Calculated properties

DFT-PBEsol gives a (111)-cut slab of Ti₆In₂N (slab thickness of about 10 Å, surface indexed in the ordered cell) a N(E) within ~0.2 eV of EF of 1.440 states/eV per atom.
PET-OMat-S (machine-learned potential) gives Zn-site Ga (site 1 of 5) in hexagonal CuZn₁₅ [No. 187] (1 of 45 replaced) an energy of substitution of 0.30 eV.
DFT-PBEsol gives O substituting for Cl (site 4 of 4) in Li3CuCl4 [R3m] (1 in 16) a net spin magnetic moment per cell of 1 Bohr magnetons and a maximum spin magnetic moment on a single atom of 0.315 Bohr magnetons.
r2SCAN+D3(BJ) predicts that a free-standing 2D crystal of monoclinic SnTiNb₂S₈ [No. 5] (number of layers: 1) has a calculated E_gap of 0.00 eV.
DFT-r2SCAN predicts that an orthorhombic ordered Ga₀.₂Al₀.₈P₀.₂As₀.₈(100) slab [No. 44] (6.0 Å thick film) has a calculated lowest direct bandgap of 0.891 eV.
SevenNet-l3i5 (machine-learned potential) gives orthorhombic NbNiB₂ [No. 62] a formation energy from the elements of -0.63 eV per atom.
DFT-PBEsol gives a neutral missing Pd atom (next to 4 Mg, 6 Pd and 4 Sc) in tetragonal MgSc₂Pd₃ [No. 123] (24-atom host supercell, chemical potentials taken from the elemental phases) an E_f of 1.98 eV.
DFT-PBEsol predicts that a neutral missing Ge atom in tetragonal LaIr₂GeSi [No. 107] (calculated in a cell of 25 atoms) has a N(E) within ~0.4 eV of EF of 0.447 states/eV per atom.
TM predicts that P-site Si in tetragonal AgIn₃P₂Se₂ [No. 115] (1 of 8 replaced) (remark: doubtful: it includes the strain energy of another functional's geometry) has an energy of substitution of 1.44 eV.
DFT (LDA) gives C-site B in a sheet of Sc₄C₂F₃ (1 of 8 replaced) a N(E) within ~0.4 eV of EF of 0.275 states/eV per atom.
DFT-r2SCAN predicts that a cubic CoPtZn₂(110) slab [No. 225] (8.3 Å thick film) has a N(E) within ~0.2 eV of EF of 0.382 states/eV per atom and a maximum spin magnetic moment on a single atom of 1.849 Bohr magnetons.
DFT-r2SCAN predicts that trigonal BaRhSbO₆ [No. 149] has a maximum spin magnetic moment on a single atom of 0.998 Bohr magnetons.
PBEsol+DMFT predicts that Co-site Fe (site 6 of 6) in trigonal Ru₃IrCo₃ [No. 156] (Fe doping level: 16.7%) has a largest lasting magnetic moment of any d shell in the paramagnetic regime of 1.407 Bohr magnetons and a maximum instantaneous local moment of a d shell of 2.276 Bohr magnetons.
DFT-HSE06 gives Ir-site Pt in monoclinic Ir₂Ni₈Zn [No. 12] (1 of 6 replaced) a N(E) within ~0.4 eV of EF of 0.743 states/eV per atom.
HSE12 predicts that neutral Cu on the Ir site in rhombohedral Ba₂IrCu [No. 160] (calculated in a cell of 28 atoms) has a N(E) within ~0.4 eV of EF of 0.426 states/eV per atom.
MACE-MPA-0 (machine-learned potential) predicts that Ti-site Ta in L12 TiPt₃ [No. 221] (1 of 8 replaced) has an energy of substitution of 0.97 eV.